First-principles data

- Pb₂Hg₃Se₅ (R3m, rhombohedral): r2SCAN meta-GGA (remark: without LO-TO splitting) highest optical phonon frequency at Γ 172 1/cm
- Al₂NiPtCu₂ (P4mm, tetragonal): r2SCAN meta-GGA (remark: without LO-TO splitting) highest optical phonon frequency at Γ 330 1/cm